Simulation summary

With PBEsol, we obtain for a neutral Fe vacancy in Mn2FeInN [P4/mmm] (30-atom cell) (remark: doubtful: it relaxed to a cell whose proportions differ from the given one's by over 8%) a density of states within about 0.4 eV of the Fermi level of 0.885 states/eV per atom, a spin polarisation near the Fermi level of -10.45 %, a net spin moment of the cell of 17.26 μB and a largest spin moment on one atom of 1.628 μB.
With mBEEF, we obtain for the (010) surface of WIrRh [P21/m] (6.5 Å film) a computed band gap of 0.00 eV.
With N12, we obtain for B replacing C (next to 1 Hf and 5 Ti) in Hf2Ti3C4 [C2/m, #12] (1-in-12 replacement) a density of states within about 0.4 eV of the Fermi level of 0.303 states/eV per atom.
With r2SCAN, we obtain for a neutral Mo vacancy (site 6 of 7) in W2Mo13 [P-1] (30-atom cell) a density of states within about 0.4 eV of the Fermi level of 0.601 states/eV per atom.
Calculations on Co replacing Cu in CuAl6 [I4/mmm, #139] (1-in-5 replacement) with SOGGA11 yield a density of states within about 0.4 eV of the Fermi level of 0.358 states/eV per atom.
With PBEsol, we obtain for Si replacing B in Ba2AgB2O6 [C2/m, #12] (1-in-6 replacement) a substitution energy of 0.05 eV.
With r2SCAN, we obtain for TaNb6Co6 [R-3m, #166] a formation energy of -0.11 eV/atom.
Calculations on V3CrMoAl [I4/mmm] with LDA (remark: doubtful: it includes the strain energy of another functional's geometry) yield an energy of mixing from V3Cr2Al and V3Mo2Al in the P4/mmm structure of 15.73 meV/atom.
With PBEsol, we obtain for Sr3SnGe2F18 [R32] a volume of 15.8 Å³/atom.
With HISS, we obtain for YSeO3F (010) [P2_1/m, #11] (10.5 Å thin film) an electron affinity of 1.97 eV.
Calculations on AgNi2GaF8 [Cmmm, #65] with HISS yield a largest spin moment on one atom of 1.828 μB.
With r2SCAN, we obtain for Ga replacing Ge in chalcopyrite cadmium germanium arsenide [I-42d, #122] (1-in-8 replacement) a substitution energy of -0.11 eV.
Calculations on WIr5Al4 (110) [P4/mmm, #123] (6.2 Å thin film) with rev-vdW-DF2 yield a computed band gap of 0.00 eV.
With HSE06, we obtain for a film, in (001) orientation, of Fe2PdNi6 (thickness ≈ 7 Å, indices referred to the ordered cell, Mn substituted for the outermost Ni) (remark: doubtful: the cells may be in different spin or electronic states, so their differences needn't come from the stated change) a work function of 3.70 eV.
Calculations on Rb2NiBr4Cl2 (101) [I4/mmm, #139] (5.8 Å thin film) with MACE-MPA-0 (machine-learned potential) yield a surface energy of 0.07 J/m2.
With PBEsol, we obtain for the (11-20) surface of PtPdNi2 [R-3m] (4.0 Å film) a magnetic moment of 0.62 μB/atom.
Calculations on SnC7 [P-43m] with r2SCAN-L yield a volume of 8.2 Å³/atom.
With r2SCAN+D3(BJ), we obtain for HfPt2S3Se3 [P3m1, #156] a lattice constant a of 3.641 Å and a lattice constant c of 16.45 Å.
With GFN1-xTB (tight binding), we obtain for a neutral S vacancy (site 2 of 4) in TiMoS2Se2 [Pm, #6] (24 atoms/cell) a density of states within about 0.4 eV of the Fermi level of 0.579 states/eV per atom.
With SevenNet-l3i5 (machine-learned potential), we obtain for Zr4Ni8AlGaSb2 [C2/m, #12] a volume of 15.5 Å³/atom.
With N12, we obtain for SrReSi [P4/nmm, #129] a volume of 22.6 Å³/atom.
Calculations on In replacing Bi in Ni5GaBi [P4/mmm, #123] (1-in-4 replacement) with vdW-DF2 (remark: doubtful: it includes the strain energy of another functional's geometry) yield a substitution energy of -0.51 eV.
With HSE06, we obtain for La3Ru2Cu4 (010) [C2/m, #12] (6.3 Å thin film) (remark: doubtful: it includes the strain energy of another functional's geometry) a surface energy of 0.96 J/m2.
With PBEsol, we obtain for Fr2ThI6 [P-3m1, #164] an elastic constant C33 of 17.04 GPa, an elastic constant C44 of 2.25 GPa, a Poisson's ratio (Hill average) of 0.315, a longitudinal speed of sound in a polycrystal of 1.684 km/s, a transverse speed of sound in a polycrystal of 0.876 km/s and an elastic Debye temperature of 81.06 K.